DFT results

Compound	Symmetry	Case	Theory	Remark	Result
Ti2GaSn3	Pm	-	r2SCAN	-	cell volume per atom 19.8 Å³ per atom
mercury zinc telluride Hg3Zn2Te5	Imm2, No. 44	(010) surface plane, 11.2 Å thick layer	MS-B86bl	doubtful: it includes the strain energy of another functional's geometry	surface energy 0.07 J/m2
gallium aluminum antimonide GaAlSb2	I-42d, No. 122	-	r2SCAN	-	calculated widest band gap in the vicinity of the Fermi level 1.107 eV; calculated highest occupied to lowest unoccupied eigenvalue gap 1.107 eV
yttrium aluminium monoclinic (YAM)	-	-	r2SCAN	-	static relative permittivity 13.8
MoSi2-type Au2Al	I4/mmm, No. 139	gallium replacing aluminum, 1 in every 16 substituted	AM05	doubtful: it includes the strain energy of another functional's geometry	ΔE_sub 0.74 eV
Ru-Pt-Ga compound Ru2PtGa3	P4/mmm, No. 123	-	r2SCAN	-	ΔEf -0.45 eV atom⁻¹
Sr3BeN2O	P4/mmm, No. 123	neutral vacancy on the beryllium sublattice, 28-atom cell, μi = μi(pure element)	HSE06	doubtful: it includes the strain energy of another functional's geometry	E_f 5.07 eV
In2Al2As2PSb	Cm, No. 8	-	HSE06	-	mean As–neighbor distance (4 nearest neighbors) 2.553 Å
Hf-Rh-Cu-Al compound Hf3RhCu2Al3	P31m, No. 157	zinc replacing aluminum, 1 in every 9 substituted	PBEsol	-	density of electronic states g(E) within roughly 0.4 eV on either side of the Fermi level 0.682 states/eV per atom
W-Ag-Cu compound WAgCu	I4mm, No. 107	(110) surface plane, 13.5 Å thick layer	r2SCAN	-	E_vac − EF 4.42 eV
Ti4RhPd	P4/mmm	neutral Ti vacancy (next to 1 Pd, 4 Rh and 9 Ti), 54-atom cell, from the pure elements	PBEsol	doubtful	E_f 3.35 eV
Al3PAs2 (100)	C2, No. 5	11.9 Å thick layer	optPBE-vdW	-	calculated lowest direct band-gap energy E_dir 1.182 eV
iridium cobalt germanide Ir2CoGe4	-	(110)-cut slab, film thickness ~10 Å, plane indexed on the ordered lattice, Si replacing the outermost Ge atoms	HSE06	-	calculated band gap 0.00 eV
W2S3Te	P2/m	-	HSE06+D3	-	calculated band gap 1.26 eV
TiVRhGa	F-43m	(110) surface, 8.6 Å film	MACE-MPA-0 (machine-learned potential)	-	surface energy 1.83 J/m2
barium tin chloride Ba3SnCl2	Immm, No. 71	(010) surface plane, 9.9 Å thick layer	r2SCAN	-	mean nearest-neighbour (NN) spacing 3.295 Å; extent of the slab's atomic coordinates along the surface normal 6.748 Å; smallest interatomic separation 3.226 Å
Cu-Al-Sn compound Cu6AlSn	P-6m2, No. 187	-	r2SCAN	-	cell volume per atom 13.1 Å³ per atom
HgGe2S2 (11-20)	R-3m, No. 166	3.6 Å thick layer	r2SCAN	-	electron affinity (EA) 4.72 eV
lanthanum iridium oxide La3IrO7	Cmcm, No. 63	-	r2SCAN	-	magnetization M 0.18 μB per atom
La-Ir-Ni compound La2Ir3Ni	R-3m, No. 166	-	SevenNet-l3i5 (machine-learned potential)	-	bulk modulus B 149 GPa
Mg6Pt5Ag	P2/m	(001) surface, 13.7 Å film	r2SCAN+D3(BJ)	-	density of electronic states g(E) within roughly 0.2 eV on either side of the Fermi level 0.263 states/eV per atom
scandium thallium indium selenide Sc4TlIn3Se8	R-3m, No. 166	-	PBEsol	-	cell volume per atom 24.4 Å³ per atom
gallium manganese tungsten oxide Ga2MnWO8	Cmmm, No. 65	(100) surface plane, 9.5 Å thick layer	PBEsol	-	maximum spin magnetic moment on a single atom 3.054 μB
Hf2VS3Se3	Cm, No. 8	-	rVV10	-	ΔEf -1.22 eV atom⁻¹
barium silver silicide BaAgSi	P63/mmc, No. 194	-	MS0	-	density of electronic states g(E) within roughly 0.2 eV on either side of the Fermi level 0.645 states/eV per atom
Ti2CdC MAX phase	-	-	r2SCAN	-	density of electronic states g(E) within roughly 0.4 eV on either side of the Fermi level 0.594 states/eV per atom
Be2ZnTe3	Cc	(010) surface, 18.3 Å film	HSE06	-	ionization energy 5.64 eV
BaAuGa2	Cmcm	(001) surface, 7.2 Å film	WC	-	E_vac − EF 2.49 eV
Ca2CuFeO3S	-	(100)-cut slab, ~8 Å thick, outermost Fe replaced by Al	optPBE-vdW	-	magnetization M 0.23 μB per atom
Cr-Co-Pt compound CrCoPt2	P4/mmm, No. 123	-	LDA (VWN)	doubtful	magnetization M 0.29 μB per atom
Al3PO7	R3m, No. 160	neutral vacancy on the aluminum sublattice, 33-atom host supercell	mBJ	-	net spin magnetic moment per cell 3 μB; maximum spin magnetic moment on a single atom 0.771 μB
vanadium disulfide	P63mc, No. 186	bismuth replacing vanadium, 1 in every 8 substituted	r2SCAN+rVV10	-	a-axis lattice constant 3.378 Å; c 11.53 Å; average distance from the dopant site to its 6 nearest neighbors 2.591 Å; lattice volume change on a per-atom basis 10.05 %